{"compound": "vacuum-separated Hf0.5Zr0.5O2 (100) slab containing 8 cation planes and constructed from the tetragonal structure (space group P42/nmc)", "system": "indexed with a = 3.6 Å, b = 3.6 Å, c = 5.2 Å, alternating Hf/Zr planes, +3% in-plane biaxial strain, unpassivated", "method": "r2SCAN+rVV10", "remark": "not checked against measurements; it may have no barrier to the lower form; only metastable", "⟨d_bond⟩ in cation layer 1 from the surface (both faces averaged) [Å]": 2.046, "⟨d_bond⟩ in cation layer 2 from the surface (both faces averaged) [Å]": 2.123, "⟨d_bond⟩ in cation layer 3 from the surface (both faces averaged) [Å]": 2.169, "⟨d_bond⟩ in cation layer 4 from the surface (both faces averaged) [Å]": 2.152}
{"compound": "isolated slab with 6 metal-atom layers built from bulk P21/c HfO2 in the (010) orientation", "system": "adsorbate density 2 NH3/26 Å² on each face", "method": "r2SCAN+rVV10", "remark": "not checked against measurements", "⟨d_bond⟩ in cation layer 1 from the surface (both faces averaged) [Å]": 2.139, "⟨d_bond⟩ in cation layer 2 from the surface (both faces averaged) [Å]": 2.127, "⟨d_bond⟩ in cation layer 3 from the surface (both faces averaged) [Å]": 2.127}
{"compound": "isolated slab with 6 metal-atom layers built from bulk P21/c ZrO2 in the (001) orientation", "system": "pristine surface, (1×2) cell", "method": "r2SCAN+rVV10", "remark": "not checked against measurements", "⟨d_bond⟩ in cation layer 1 from the surface (both faces averaged) [Å]": 2.054, "⟨d_bond⟩ in cation layer 2 from the surface (both faces averaged) [Å]": 2.139, "⟨d_bond⟩ in cation layer 3 from the surface (both faces averaged) [Å]": 2.142}
{"compound": "unsupported ultrathin film of rutile-phase TiO2 (P42/mnm) consisting of 6 cation planes parallel to (101)", "system": "lattice relaxed parallel to the surface, original as-cut areas, both faces bare", "method": "r2SCAN+rVV10", "remark": "not checked against measurements", "⟨d_bond⟩ in cation layer 1 from the surface (both faces averaged) [Å]": 1.877, "⟨d_bond⟩ in cation layer 2 from the surface (both faces averaged) [Å]": 1.942, "⟨d_bond⟩ in cation layer 3 from the surface (both faces averaged) [Å]": 1.949}